ZnSiN2 (space group R3m), neutral Si-on-Zn antisite, 28-atom cell, from the pure elements
functional: LDA
remark: doubtful: it includes the strain energy of another functional's geometry
ΔEf: -1.0 eV